First-principles data

N (space group Cmcm), at 3 GPa
functional: r²SCAN+D3(BJ)
cell volume per atom: 14.8 Å^3/atom

Y4ScP5 (space group I4/m)
functional: HSE06 hybrid DFT
DOS within ~0.2 eV of EF: 0.053 states/eV per atom

MnIrCoSn (space group F-43m), -2% strain applied along the [110] axis
functional: PBEsol+DMFT
largest long-lived d-shell local moment in the paramagnetic state: 3.692 μ_B
max. instantaneous d moment: 3.825 μ_B

C14H10Br2 (space group P21/c), at 1 GPa
functional: HSE06+D3
theoretical direct band gap: 4.538 eV
directional harmonic mean hole mass ⟨1/mh*⟩⁻¹: 4.841 m0

NbMo3CN3 (space group P3m1), +2.4% biaxial strain in the (0001) plane, other dimensions held
functional: LAK
DOS within ~0.2 eV of EF: 0.333 states/eV per atom

D019 Fe3Ga (space group P63/mmc)
functional: PBEsol+SOC
magnetization M: 1.59 μB per atom

HfRu6Sn (space group P4/mmm)
functional: GGA-PBEsol
theoretical bandgap: 0.00 eV

Nb3Mo5 (space group P4/mmm)
functional: HSE06 hybrid DFT
formation energy: -0.14 eV atom⁻¹

21H-SiC (space group P3m1)
functional: GGA-PBEsol
theoretical direct band gap: 2.611 eV
experiment: SiC (3C, F-43m): smallest direct gap = 6.0 eV (298 K)

BaLaPSe (space group R3m)
functional: MACE-MPA-0+D3(BJ) (machine-learned potential)
stiffness matrix element C44: 40.87 GPa
Poisson's ratio from the Hill-averaged bulk and shear moduli: 0.259
vL (polycrystal): 4.412 km/s
polycrystalline transverse sound velocity: 2.517 km/s
Debye temperature (elastic): 264.4 K

In5N2Sb3 (space group Imm2), at 2 GPa
functional: GGA-PBEsol
DOS within ~0.2 eV of EF: 0.269 states/eV per atom

La2Co2Si (space group R-3m)
functional: HSE06 hybrid DFT
formation energy: -0.19 eV atom⁻¹

molybdenum tetraboride (space group Immm)
functional: HSE06 hybrid DFT
formation energy: -0.19 eV atom⁻¹

PtPdCu3 (space group Imm2)
functional: MACE-MPA-0 (machine-learned potential)
bulk modulus: 160 GPa

InSc3N4 (space group Imm2)
functional: GGA-PBEsol
formation energy: -1.42 eV atom⁻¹

Li3AuS2 (space group R32)
functional: SG4
stiffness matrix element C11: 41.24 GPa
stiffness matrix element C12: 29.78 GPa
stiffness matrix element C13: 19.98 GPa
stiffness matrix element C33: 33.72 GPa
stiffness matrix element C44: -3.37 GPa